First-principles data

r²SCAN run on ferroelectric HfO2 (space group Pca2_1) doped with lanthanum at 12.5% of the cation sites in clusters of neighboring atoms and compensated by vacancies at 3.12% of the oxygen sites, supercell of Hf28La4O62, σ_ij = 0 for all components (remark: not checked against measurements; the polar phase is strongly distorted) finished: mean electronic dielectric constant = 4.62